r2SCAN with a full core hole gives an O atom (neighbours In at 2.08 Å (which has 5 O), In at 2.09 Å (5 O), Zn at 2.18 Å (5 O), In at 2.38 Å (5 O); 1.88 Å from the defect) at an O vacancy (charge +2; the missing O was bonded to 2 In and 1 Zn; nearest metals Zn at 2.3 Å, In at 2.3 Å, In at 2.5 Å, Zn at 3.0 Å and Zn at 3.1 Å) in amorphous oxide of In and Zn in the atomic ratio 5:1 (spectral broadening 1 eV, measured ZnO peak used as the energy calibration standard) (remark: such values missed their lab check; a learned potential made the glass) an onset of the O K-edge absorption (where the cross-section reaches 0.25 Mb) of 531.51 eV, a centroid of the O K-edge absorption (over 528 to 548 eV) of 538.36 eV, a peak energy of the O K-edge absorption (1st of 3 peaks) of 533.3 eV, a peak energy of the O K-edge absorption (2nd of 3 peaks) of 538.1 eV and a peak energy of the O K-edge absorption (3rd of 3 peaks) of 543.5 eV. r2SCAN with a full core hole predicts that an O atom (neighbours Zn at 1.99 Å (which has 4 O), In at 2.09 Å (6 O), In at 2.11 Å (4 O), In at 2.22 Å (6 O); 3.51 Å from the defect) at an O vacancy (charge 0; the missing O was bonded to 3 In; nearest metals In at 1.7 Å, In at 2.1 Å, In at 3.4 Å, In at 3.6 Å and In at 3.8 Å) in amorphous oxide of In and Zn in the atomic ratio 2:1 (spectral broadening 1 eV, measured ZnO peak used as the energy calibration standard) (remark: such values missed their lab check; a learned potential made the glass; it may ionize in a larger cell) has an onset of the O K-edge absorption (where the cross-section reaches 0.25 Mb) of 532.20 eV, a centroid of the O K-edge absorption (over 528 to 548 eV) of 538.63 eV, a peak energy of the O K-edge absorption (1st of 4 peaks) of 535.4 eV, a peak energy of the O K-edge absorption (2nd of 4 peaks) of 539.5 eV, a peak energy of the O K-edge absorption (3rd of 4 peaks) of 541.7 eV and a peak energy of the O K-edge absorption (4th of 4 peaks) of 544.7 eV. r2SCAN with half a core hole predicts that an O atom (neighbours Ga at 1.82 Å (which has 4 O), Zn at 1.96 Å (4 O), In at 2.12 Å (6 O)) in amorphous In-Ga-Zn oxide (In:Ga:Zn = 2:1:3) (defect-free, quenched sample 7, 1 eV broadening, energy scale calibrated to ZnO's measured peak) (remark: such values missed their lab check; a learned potential made the glass) has an onset of the O K-edge absorption (where the cross-section reaches 0.25 Mb) of 531.80 eV, a centroid of the O K-edge absorption (over 528 to 548 eV) of 538.93 eV, a peak energy of the O K-edge absorption (1st of 4 peaks) of 534.0 eV, a peak energy of the O K-edge absorption (2nd of 4 peaks) of 537.7 eV, a peak energy of the O K-edge absorption (3rd of 4 peaks) of 540.5 eV and a peak energy of the O K-edge absorption (4th of 4 peaks) of 546.1 eV. r2SCAN with a full core hole predicts that an O atom (neighbours Zn at 2.01 Å (which has 4 O), Zn at 2.05 Å (4 O), Zn at 2.06 Å (4 O), In at 2.18 Å (5 O)) in amorphous oxide of In and Zn in the atomic ratio 1:3 (melt-quench model no. 5, without defects, 1 eV smearing, energy calibration from the experimental ZnO peak position) (remark: such values missed their lab check; a learned potential made the glass) has an onset of the O K-edge absorption (where the cross-section reaches 0.25 Mb) of 531.63 eV, a centroid of the O K-edge absorption (over 528 to 548 eV) of 538.48 eV, a peak energy of the O K-edge absorption (1st of 3 peaks) of 533.8 eV, a peak energy of the O K-edge absorption (2nd of 3 peaks) of 538.9 eV and a peak energy of the O K-edge absorption (3rd of 3 peaks) of 544.0 eV. r2SCAN with half a core hole gives the mean spectrum of 8 random O atoms in amorphous mixed oxide of indium, gallium and zinc in the atomic proportions 2:1:1 (melt-quench model no. 8, without defects, 1 eV smearing, energy calibration from the experimental ZnO peak position) (remark: such values missed their lab check; a learned potential made the glass) an onset of the O K-edge absorption (where the cross-section reaches 0.25 Mb) of 532.10 eV, a centroid of the O K-edge absorption (over 528 to 548 eV) of 538.74 eV, a peak energy of the O K-edge absorption (1st of 2 peaks) of 534.7 eV and a peak energy of the O K-edge absorption (2nd of 2 peaks) of 538.0 eV. r2SCAN with a full core hole gives an O atom (neighbours In at 2.04 Å (which has 5 O), In at 2.10 Å (5 O), In at 2.11 Å (5 O), In at 2.44 Å (7 O)) in amorphous In-Ga-Zn oxide (In:Ga:Zn = 4:1:1) (defect-free, quenched sample 7, rearranged to a lower form, 1 eV broadening, energy scale calibrated to ZnO's measured peak) (remark: such values missed their lab check; a learned potential made the glass) an onset of the O K-edge absorption (where the cross-section reaches 0.25 Mb) of 531.85 eV, a centroid of the O K-edge absorption (over 528 to 548 eV) of 538.38 eV, a peak energy of the O K-edge absorption (1st of 3 peaks) of 533.4 eV, a peak energy of the O K-edge absorption (2nd of 3 peaks) of 539.2 eV and a peak energy of the O K-edge absorption (3rd of 3 peaks) of 543.5 eV. r2SCAN with half a core hole gives an O atom (neighbours Zn at 1.92 Å (which has 4 O), Zn at 1.94 Å (4 O), In at 2.15 Å (6 O)) in amorphous oxide of In and Zn in the atomic ratio 1:2 (melt-quench model no. 7, without defects, 1 eV smearing, energy calibration from the experimental ZnO peak position) (remark: such values missed their lab check; a learned potential made the glass) an onset of the O K-edge absorption (where the cross-section reaches 0.25 Mb) of 531.05 eV, a centroid of the O K-edge absorption (over 528 to 548 eV) of 538.51 eV, a peak energy of the O K-edge absorption (1st of 4 peaks) of 533.0 eV, a peak energy of the O K-edge absorption (2nd of 4 peaks) of 536.5 eV, a peak energy of the O K-edge absorption (3rd of 4 peaks) of 538.9 eV and a peak energy of the O K-edge absorption (4th of 4 peaks) of 543.9 eV. LAK with a full core hole on r2SCAN geometries gives an O atom (neighbours Ga at 1.80 Å (which has 4 O), Ga at 1.85 Å (4 O), In at 2.28 Å (5 O); 3.38 Å from the defect) at an O vacancy (charge +2; the missing O was bonded to 1 In and 2 Ga; nearest metals Ga at 2.4 Å, In at 2.5 Å, Ga at 3.4 Å, In at 3.4 Å and Ga at 3.4 Å) in amorphous mixed oxide of indium, gallium and zinc in the atomic proportions 2:3:1 (spectral broadening 1 eV, measured ZnO peak used as the energy calibration standard) (remark: such values missed their lab check; a learned potential made the glass; includes a lasting rearrangement of the glass) an onset of the O K-edge absorption (where the cross-section reaches 0.25 Mb) of 531.96 eV, a centroid of the O K-edge absorption (over 528 to 548 eV) of 538.59 eV, a peak energy of the O K-edge absorption (1st of 2 peaks) of 533.8 eV and a peak energy of the O K-edge absorption (2nd of 2 peaks) of 538.5 eV. r2SCAN with half a core hole gives an O atom (of a hydroxyl; neighbours Ga at 1.88 Å (which has 4 O), In at 2.14 Å (5 O); H at 1.007 Å; 1.01 Å from the defect) at interstitial H (charge +1; as a hydroxyl; nearest metals Ga at 2.4 Å, In at 2.7 Å, In at 2.7 Å, Ga at 3.0 Å and Zn at 3.3 Å) in amorphous mixed oxide of indium, gallium and zinc in the atomic proportions 1:3:2 (spectral broadening 1 eV, measured ZnO peak used as the energy calibration standard) (remark: such values missed their lab check; a learned potential made the glass) an onset of the O K-edge absorption (where the cross-section reaches 0.25 Mb) of 533.36 eV, a centroid of the O K-edge absorption (over 528 to 548 eV) of 540.47 eV and a peak energy of the O K-edge absorption (the only peak) of 540.3 eV. r2SCAN with a full core hole gives the mean spectrum of 8 random O atoms in amorphous oxide of In and Zn in the atomic ratio 1:1 (melt-quench model no. 7, without defects, 1 eV smearing, energy calibration from the experimental ZnO peak position) (remark: such values missed their lab check; a learned potential made the glass) an onset of the O K-edge absorption (where the cross-section reaches 0.25 Mb) of 531.45 eV, a centroid of the O K-edge absorption (over 528 to 548 eV) of 538.40 eV, a peak energy of the O K-edge absorption (1st of 2 peaks) of 533.8 eV and a peak energy of the O K-edge absorption (2nd of 2 peaks) of 537.4 eV. r2SCAN with a full core hole gives an O atom (neighbours Zn at 2.08 Å (which has 4 O), In at 2.15 Å (6 O), In at 2.18 Å (6 O), In at 2.23 Å (6 O); 2.7 Å from the defect) at an O vacancy (charge +2; the missing O was bonded to 1 Ga and 3 Zn; nearest metals Zn at 2.4 Å, Zn at 2.5 Å, Zn at 2.6 Å, Ga at 2.7 Å and In at 3.1 Å) in amorphous mixed oxide of indium, gallium and zinc in the atomic proportions 3:2:1 (spectral broadening 1 eV, measured ZnO peak used as the energy calibration standard) (remark: such values missed their lab check; a learned potential made the glass) an onset of the O K-edge absorption (where the cross-section reaches 0.25 Mb) of 531.60 eV, a centroid of the O K-edge absorption (over 528 to 548 eV) of 538.15 eV, a peak energy of the O K-edge absorption (1st of 3 peaks) of 533.0 eV, a peak energy of the O K-edge absorption (2nd of 3 peaks) of 535.1 eV and a peak energy of the O K-edge absorption (3rd of 3 peaks) of 537.4 eV. LAK with a full core hole on r2SCAN geometries gives a random O atom in amorphous In-Ga-Zn oxide (In:Ga:Zn = 2:1:2) (defect-free) (remark: such values missed their lab check; a learned potential made the glass) an onset of the O K-edge absorption (where the cross-section reaches 0.25 Mb, with 1 eV broadening, calibrated to ZnO's measured peak, mean over 56 sites) of 531.90 eV, an onset of the O K-edge absorption (where the cross-section reaches 0.25 Mb, with 1 eV broadening, calibrated to ZnO's measured peak, lowest of 56 sites) of 530.90 eV, an onset of the O K-edge absorption (where the cross-section reaches 0.25 Mb, with 1 eV broadening, calibrated to ZnO's measured peak, highest of 56 sites) of 532.96 eV, a scatter (1σ) of the onset of the O K-edge absorption (over 56 sites) of 0.52 eV and an onset of the O K-edge absorption (where the cross-section reaches 0.25 Mb, with 1 eV broadening, calibrated to ZnO's measured peak, mean over the 5 sites where it's bonded to 2 Ga and 1 Zn) of 532.56 eV. LAK with a full core hole on r2SCAN geometries gives an O atom (neighbours Ga at 1.82 Å (which has 4 O), Ga at 1.92 Å (5 O), Ga at 2.02 Å (5 O)) in amorphous oxide of In and Ga in the atomic ratio 1:5 (melt-quench model no. 8, without defects, 1 eV smearing, energy calibration from the experimental ZnO peak position) (remark: such values missed their lab check; a learned potential made the glass) an onset of the O K-edge absorption (where the cross-section reaches 0.25 Mb) of 532.51 eV, a centroid of the O K-edge absorption (over 528 to 548 eV) of 539.04 eV, a peak energy of the O K-edge absorption (1st of 3 peaks) of 534.2 eV, a peak energy of the O K-edge absorption (2nd of 3 peaks) of 539.8 eV and a peak energy of the O K-edge absorption (3rd of 3 peaks) of 546.4 eV. r2SCAN with a full core hole predicts that an O atom (neighbours Ga at 1.90 Å (which has 4 O), Zn at 2.01 Å (4 O), In at 2.17 Å (5 O), In at 2.28 Å (6 O)) in amorphous In-Ga-Zn oxide (In:Ga:Zn = 3:1:1) (defect-free, quenched sample 6, 1 eV broadening, energy scale calibrated to ZnO's measured peak) (remark: such values missed their lab check; a learned potential made the glass) has an onset of the O K-edge absorption (where the cross-section reaches 0.25 Mb) of 532.39 eV, a centroid of the O K-edge absorption (over 528 to 548 eV) of 538.60 eV, a peak energy of the O K-edge absorption (1st of 3 peaks) of 534.3 eV, a peak energy of the O K-edge absorption (2nd of 3 peaks) of 538.2 eV and a peak energy of the O K-edge absorption (3rd of 3 peaks) of 545.6 eV. r2SCAN with a full core hole gives the mean spectrum of 8 random O atoms in amorphous oxide of Ga and Zn in the atomic ratio 2:1 (melt-quench model no. 2, without defects, 1 eV smearing, energy calibration from the experimental ZnO peak position) (remark: such values missed their lab check; a learned potential made the glass) an onset of the O K-edge absorption (where the cross-section reaches 0.25 Mb) of 532.47 eV, a centroid of the O K-edge absorption (over 528 to 548 eV) of 538.69 eV and a peak energy of the O K-edge absorption (the only peak) of 535.0 eV. LAK with a full core hole on r2SCAN geometries gives an O atom (neighbours Ga at 1.79 Å (which has 4 O), Ga at 1.81 Å (4 O)) in amorphous Ga-Zn oxide (Ga:Zn = 5:1) (defect-free, quenched sample 3, 1 eV broadening, energy scale calibrated to ZnO's measured peak) (remark: such values missed their lab check; a learned potential made the glass) an onset of the O K-edge absorption (where the cross-section reaches 0.25 Mb) of 531.58 eV, a centroid of the O K-edge absorption (over 528 to 548 eV) of 538.28 eV, a peak energy of the O K-edge absorption (1st of 2 peaks) of 533.5 eV and a peak energy of the O K-edge absorption (2nd of 2 peaks) of 537.5 eV.